ordered ZnS0.5Se0.5 in F-43m by GGA-PBE -> E − E(P-4m2 ordering) 2.491 meV atom⁻¹
ordered CdSe0.5S0.5 in F-43m by GGA-PBE -> E − E(P-4m2 ordering) 1.956 meV atom⁻¹
ordered AlP0.5As0.5 in R3m by SevenNet-l3i5 (machine-learned potential) -> E − E(P-4m2 ordering) 1.445 meV atom⁻¹
ordered AlAs0.5Sb0.5 in F-43m by HSE (remark: doubtful: it includes the strain energy of another functional's geometry) -> E − E(P-4m2 ordering) 6.887 meV atom⁻¹